Simulation summary

Calculations on orthorhombic ordered BaZn0.25Cd0.75Sn (Imm2) with HISS (remark: doubtful: the cell and its end members may not have kept one structure) yield an energy of mixing from BaZnSn and BaCdSn in the P63/mmc structure of 5.170 meV/atom. With r²SCAN+SOC, we obtain for Ba2ZnCdSn2 (C2/m) (remark: doubtful: it includes the strain energy of another functional's geometry) an energy of mixing from BaZnSn and BaCdSn in the P63/mmc structure of 4.785 meV/atom.